Simulation summary

With r2SCAN+rVV10, we obtain for the HCdOCl (11-20) surface (P63mc) (3.7 Å slab) an ionization energy of 7.84 eV.

Calculations on a 2D slab of 4H-tin disulfide (P63mc) (1-layer) with PBE+D3(BJ) yield a cleavage energy of 0.31 J/m2.

Calculations on a neutral gallium vacancy (VGa) in β-gallium nitride (cell size N_atoms = 32) with DFT-PBEsol yield a net spin moment of the cell of 3 μB and a largest spin moment on one atom of 0.449 μB.

With DFT-r2SCAN, we obtain for the Ni2Fe (100) surface (I4/mmm) (5.0 Å slab) a work function of 4.35 eV.

Calculations on a neutral oxygen self-interstitial (O_i) in AlInZn3O6 (R3m) (33-atom cell, chemical potentials of the pure elements) with PBEsol+D3(BJ) (remark: doubtful: it includes the strain energy of another functional's geometry) yield a formation energy of 1.51 eV.

Calculations on the CSi2 (11-20) surface (P3m1) (6.4 Å slab) with DFT-PBEsol yield an ionization energy of 4.96 eV.

As measured, Al0.5In0.5N (alloy, wurtzite, P63mc) has an optical gap of 2.56 eV (film, sputtered on sapphire, degenerate n-type 10^20-10^21 cm-3, Burstein-Moss shifted). With DFT (LDA), we obtain for the (11-20) surface of InAlN2 (P3m1) (8.2 Å film) a theoretical band gap of 1.05 eV.

With DFT-PBE, we obtain for the (100) surface of Cs2TiBrICl4 (I4mm) (14.8 Å film) an ionization energy of 6.06 eV.

With DFT (LDA), we obtain for the hexagonal dinickel phosphide (10-10) surface (15.1 Å slab) a work function of 5.13 eV.

Calculations on AlIn5As6 (P1) with DFT-r2SCAN yield a theoretical widest gap near the Fermi level of 0.419 eV and a theoretical gap between filled and empty levels of 0.419 eV.

Calculations on a substitutional gallium impurity at the zinc site (GaZn) in ZnBeO2 (Pmn21) ((001) biaxial strain ε∥ = -2% (ordered-cell indexing), 25% Ga) with PBE+D3(BJ) yield a theoretical widest gap near the Fermi level of 1.977 eV and a theoretical gap between filled and empty levels of 0.000 eV.

Calculations on a substitutional antimony impurity at the sulfur site (SbS) (site 2 of 2) in molybdenum sulfide selenide (MoSeS) (P-3m1) (on 1 of 12 sublattice sites) with DFT (LDA) yield a theoretical gap between filled and empty levels of 0.000 eV.

In the lab, Cu (Fm-3m) shows a vacancy formation energy of 1.17 eV (formation entropy assumed 1.5k, dilatometry and X-ray diffraction). With PET-MAD-S 1.6 (machine-learned potential), we obtain for a neutral monovacancy (VCu) in copper (Cu) (Fm-3m) (27-atom cell, chemical potentials of the pure elements) a formation energy of 1.20 eV.

Calculations on LaIrGe3 (I4mm) with DFT-PBE yield a formation energy of -0.72 eV/atom.

With DFT-PBEsol, we obtain for the SnHfO4 (010) surface (Cmmm) (13.6 Å slab) an ionization energy of 7.36 eV.

With DFT-r2SCAN, we obtain for ordered Hf0.6Zr0.4N (C2/m) a lattice constant a of 5.565 Å, a lattice constant b of 3.213 Å and a lattice constant c of 13.30 Å.

Calculations on a neutral gallium antisite on the boron site (GaB) (site 2 of 5) in ordered LuAl0.5Ga0.5B4 (Amm2) (24-atom cell, chemical potentials of the pure elements) with DFT-r2SCAN yield a formation energy of 3.95 eV.

With DFT-PBEsol, we obtain for the ordered HgSe0.5Te0.5 (11-20) surface (P3m1) (4.4 Å slab) (remark: doubtful: it includes the strain energy of another functional's geometry) a surface energy of 0.11 J/m2.

With DFT-PBE, we obtain for ordered Hf0.5Ti0.5Si2 (F222) a density of states within about 0.4 eV of the Fermi level of 0.344 states/eV per atom and an energy of mixing from TiSi2 and HfSi2 in the Fddd structure of 25.41 meV/atom.

With DFT-PBE, we obtain for ordered Ga0.5Al0.5 (R-3m) a lattice constant a of 2.913 Å, a lattice constant c of 14.39 Å, a density of 4.555 g/cm³, a mean distance to the nearest neighbour of 2.913 Å and a shortest distance between two atoms of 2.913 Å.

Calculations on a 2D slab of GeSb2Se2Te2 (R3m) (2 ML) with LAK (remark: doubtful) yield an electron affinity of 5.48 eV.

With SevenNet-0 (machine-learned potential), we obtain for PbAs2O6 (P-31m) an elastic constant C44 of 36.36 GPa, a Poisson's ratio (Hill average) of 0.298, a longitudinal speed of sound in a polycrystal of 5.178 km/s, a transverse speed of sound in a polycrystal of 2.776 km/s and an elastic Debye temperature of 389.8 K.

Calculations on a substitutional ruthenium impurity at the molybdenum site (RuMo) in a sheet of ordered W0.5Mo0.5O2 (on 1 of 6 sublattice sites) with HSE06@PBE yield a theoretical gap between filled and empty levels of 1.404 eV.

Calculations on the TlKCl2 (10-10) surface (P-3m1) (15.0 Å slab) with DFT-PBEsol yield a theoretical band gap of 3.58 eV.